[DFT-r2SCAN] AuSn3As2 in Immm: Sn–As nearest-neighbor distance = 2.84 angstrom, Au–Sn nearest-neighbor distance = 2.86 angstrom
[r²SCAN+rVV10] C9H16O5Si2 in C2/c: H–C nearest-neighbor distance = 1.08 angstrom, C–O nearest-neighbor distance = 1.44 angstrom, C–C nearest-neighbor distance = 1.50 angstrom, Si–O nearest-neighbor distance = 1.63 angstrom
[DFT-r2SCAN] Na3PO4·3H2O in R3: H–O nearest-neighbor distance = 0.99 angstrom, P–O nearest-neighbor distance = 1.53 angstrom, Na–O nearest-neighbor distance = 2.28 angstrom
[DFT-r2SCAN] BaRh2In2 in Fddd: Rh–In nearest-neighbor distance = 2.61 angstrom, Ba–Rh nearest-neighbor distance = 3.39 angstrom